crystal, space group, theory, result
Br2InRb, P4/mmm, r2SCAN+rVV10, modulus of the indium nuclear quadrupole coupling e²Qq/h 8.00 MHz; max. NQR freq. (In) 1.33 MHz
CoCuRhTa, Pmmm, r²SCAN, modulus of the cobalt nuclear quadrupole coupling e²Qq/h 32.3 MHz; max. NQR freq. (Co) 6.35 MHz; main component Vzz of the EFG tensor at Rh -7.29 ×10²¹ V/m²; EFG asymmetry parameter η at the Rh site 0.71; main component Vzz of the EFG tensor at Cu 2.38 ×10²¹ V/m²; EFG asymmetry parameter η at the Cu site 0.85
Eu2NbVO6, P21/c, r2SCAN+U, modulus of the niobium nuclear quadrupole coupling e²Qq/h 12.6 MHz; max. NQR freq. (Nb) 2.09 MHz; main component Vzz of the EFG tensor at V 4.08 ×10²¹ V/m²; EFG asymmetry parameter η at the V site 0.25; modulus of the vanadium nuclear quadrupole coupling e²Qq/h 5.13 MHz; max. NQR freq. (V) 1.09 MHz
Al6CuGa12, R-3, r²SCAN, modulus of the aluminum nuclear quadrupole coupling e²Qq/h 3.84 MHz; max. NQR freq. (Al) 1.07 MHz